Crystal & Space group & System & Theory & Surface energy [J/m2] \\
\hline
AgPd5S8 & F-43m & (111) surface & r²SCAN & 0.64 \\
MnP-type NiSi & Pnma & (001) surface, no spin & r²SCAN & 1.91 \\
Hf$_5$Hg$_3$ & I4/mcm & (101) slab & r²SCAN & 1.58 \\
NiCrTe2 & P21/c & (100) surface & r²SCAN+rVV10 & 0.19 \\
YAG (Y3Al5O12) & Ia-3d & (110) surface & r²SCAN & 2.24 \\
Al4C2SeS & I-4 & (100) surface & r²SCAN & 1.87 \\
Ag$_8$Ga$_7$BSe$_8$S$_8$ & P1 & (101) slab & r²SCAN & 0.36 \\
Al$_2$PrSi$_2$ & P$\bar{3}$m1 & (10$\bar{1}$3) slab & r²SCAN & 0.92 \\
antiperovskite Sc$_3$InN & - & (310) slab & r²SCAN & 1.75 \\
Sc$_6$Co$_5$ & Immm & (010) slab & r²SCAN & 1.57 \\
Ruddlesden-Popper Sr$_2$ZrO$_4$ & I4/mmm & (101) slab & r²SCAN+rVV10 & 1.16 \\
CaNi$_2$O$_3$(O$_2$) & Pmmn & (001) slab & r²SCAN & 0.96 \\
LiY$_2$Si$_2$ & P4/mbm & (310) slab & r²SCAN & 1.25 \\
CsI$_7$ & Cmcm & (110) slab & r²SCAN+rVV10 & 0.09 \\
HfSe$_3$ & P2$_1$/m & (10-2) slab & r²SCAN+D4 & 0.26 \\
CaTi2O4 & Cmcm & (130) surface & r²SCAN & 1.03 \\
Ge3Se4 & R-3m & (0001) surface & r²SCAN+rVV10 & 0.18 \\
AgMgF$_3$ & R-3c & (01-12) slab & r²SCAN & 0.64 \\
Mo$_{11}$NiSi$_{24}$ & P1 & (02-1) slab, ISPIN = 1 & r²SCAN & 1.82 \\
ScAu$_2$In & Fm-3m & (211) slab & r²SCAN & 1.12 \\
Ga$_7$BN$_8$ & Cm & (010) slab & r²SCAN & 2.28 \\
Nb$_4$W$_5$ & I4/mmm & (114) slab & r²SCAN & 3.27 \\
Zr2Pd & I4/mcm & (332) surface & r²SCAN+rVV10 & 2.01 \\
NbPd$_6$In & P4/mmm & (112) slab & r²SCAN & 1.62 \\